Simulation summary

Q: What does r2SCAN+rVV10 give for F substituting for O in La2OS2 (Ibam) (1 in 6)?
A: The theoretical widest band gap in the vicinity of the Fermi level is 1.366 eV and the theoretical energy gap between occupied and unoccupied states is 0.000 eV.

Q: What does r2SCAN+rVV10 give for the neutral point defect Vac_Cl (site 1 of 3) in a sheet of AgCoCl3 (20-atom cell) (remark: not the ground state; doubtful)?
A: The conduction band minimum below the vacuum level is 5.08 eV.

Q: What does DFT (r2SCAN) give for the point defect Sn_Zn in LaAu4ZnAl2 (R-3m, rhombohedral) (1 in 4)?
A: The length of lattice vector a is 4.373 angstrom, the unit-cell parameter c is 28.68 angstrom, the mean distance between the dopant and its 8 nearest neighbours is 2.873 angstrom and the change in average atomic volume is 2.671 %.

Task: estimate the MACE-MPA-0 (machine-learned potential) result for LaCoPbGeSi (Imm2, orthorhombic).
Answer: Debye temperature derived from elastic moduli 178.4 K

Task: estimate the vdW-DF-cx result for the (0001) facet of manganese metal (Mn) (R-3m, rhombohedral) (9.9 Å film).
Answer: E_vac − E_F 4.88 eV
Experiment gives Mn (I-43m) a work function of 3.76 eV (photoelectric).

Task: estimate the PET-OMAD-S (machine-learned potential) result for Mg5Se3STe (Cm, monoclinic).
Answer: average volume per atom 20.8 Å³/atom

Task: estimate the mBEEF result for the (11-20) surface of RhAl3S6 (R-3) (12.0 Å film).
Answer: VBM depth below vacuum 6.84 eV

Q: What does Stillinger-Weber (force field) give for Cd4Se2STe (Cm, monoclinic)?
A: The S-wave velocity of the polycrystalline material is 2.278 km s⁻¹ and the Debye temperature derived from elastic moduli is 247.2 K.

Task: estimate the mBEEF result for the neutral point defect Vac_Zn (site 3 of 4) in Mg3Zn4S7 (Cm, monoclinic) (42-atom cell, from the pure elements) (remark: doubtful: it includes the strain energy of another functional's geometry).
Answer: ΔE_f 4.83 eV

Q: What does DFT (r2SCAN) give for the point defect Sn_Mg in SrMgCu2Si2 (P-3m1, trigonal) (1 in 4)?
A: The length of lattice vector a is 4.158 angstrom, the unit-cell parameter c is 7.418 angstrom, the mean distance between the dopant and its 12 nearest neighbours is 2.824 angstrom and the change in average atomic volume is 1.475 %.

Task: estimate the HISS result for ZnPbSe2 (P4/mmm, tetragonal).
Answer: bulk modulus K 60 GPa

Task: estimate the DFT-PBEsol result for the (1 0 1) facet of MgZr3Co2 (P4/mmm, tetragonal) (5.9 Å film) (remark: doubtful).
Answer: average DOS within approximately ±0.2 eV of the Fermi level 1.089 states/eV per atom

Q: What does DFT-PBEsol give for a slab model of the (110) surface of Rh8Pt (about 11 Å thick ({100} on the underlying cubic axes), with Ir for the outermost Rh)?
A: The average nearest-neighbor distance ⟨d_NN⟩ is 2.638 angstrom, the thickness t measured between outermost atomic centres is 9.422 angstrom and the nearest-neighbour distance from a substitution site to the rest of the slab is 2.615 angstrom.

Task: estimate the r2SCAN+D3(BJ) result for the point defect Sb_Ta in Ta2Pt3S2Se8 (P-1, triclinic) (1 in 4).
Answer: average DOS within approximately ±0.4 eV of the Fermi level 0.194 states/eV per atom

Q: What does DFT (LDA) give for the (10-10) facet of IrGa2 (P-62m, hexagonal) (18.4 Å film)?
A: The average DOS within approximately ±0.2 eV of the Fermi level is 0.390 states/eV per atom.

Task: estimate the mTASK result for the point defect Bi_Se (next to 4 Zn) in HgZn5Se2Te4 (P3, trigonal) (16.7% Bi).
Answer: theoretical widest band gap in the vicinity of the Fermi level 1.692 eV and theoretical energy gap between occupied and unoccupied states 0.000 eV

Task: estimate the DFT (r2SCAN) result for Zn substituting for In (next to 4 P) in In4AlP4As (I-4m2) (25% Zn).
Answer: length of lattice vector a 4.058 angstrom, unit-cell parameter c 28.98 angstrom, mean distance between the dopant and its 4 nearest neighbours 2.389 angstrom and change in average atomic volume -4.976 %

Task: estimate the MS0 result for the point defect Sn_Ir in Sr4IrO6 (R-3c, rhombohedral) (1 in 4).
Answer: theoretical widest band gap in the vicinity of the Fermi level 2.421 eV and theoretical energy gap between occupied and unoccupied states 0.000 eV

Q: What does hybrid DFT (HSE06) give for Zr6FeSn2 (P-62m, hexagonal)?
A: The theoretical E_gap is 0.00 eV.

Task: estimate the SevenNet-l3i5 (machine-learned potential) result for Ti4SiC2As (P-6m2, hexagonal).
Answer: average volume per atom 13.1 Å³/atom

Task: estimate the hybrid DFT (HSE06) result for the (110) surface of Ag3Al7 (C2/m) (8.7 Å film).
Answer: average DOS within approximately ±0.2 eV of the Fermi level 0.262 states/eV per atom

Task: estimate the DFT (r2SCAN) result for the neutral point defect Co_Fe in FeCoPd2 (I4/mmm, tetragonal) (32-atom cell).
Answer: average outward displacement of the defect's nearest neighbors -0.005 angstrom and largest displacement of a host atom 0.009 angstrom

Q: What does r2SCAN+rVV10 give for the (001) surface of CaNiGa2 (Cmcm) (17.2 Å film)?
A: The E_surf is 1.45 J m-2.

Q: What does PET-OMAD-S (machine-learned potential) give for HfZrAuAg (P4mm)?
A: The average volume per atom is 19.1 Å³/atom.